First-principles data

[DFT-r2SCAN] CoNi7 in P-6m2, neutral Ni vacancy (site 3 of 3), 24-atom cell, Ni-rich: formation energy E_f = 1.41 eV
[r2SCAN+SOC] HgGa2Se2Te2 in C2, neutral Ar interstitial, 35-atom cell, from the pure elements (remark: doubtful: it includes the strain energy of another functional's geometry): formation energy E_f = 2.08 eV
[BEEF-vdW] MgCdSSe in Cm, Na incorporated on the Mg sublattice (Na_Mg) (next to 1 S and 3 Se), site fraction 1/8 (remark: doubtful: the moment doesn't fit the electron count, so bands are partly filled on this k-mesh): total spin magnetic moment of the cell = 0.789 Bohr magnetons, largest local magnetic moment (spin contribution) = 0.178 Bohr magnetons
[DFT-PBEsol] In₇P₆Sb in R3m, neutral P interstitial (Pᵢ), relative to the pure elements, supercell of 42 atoms: formation energy E_f = 1.82 eV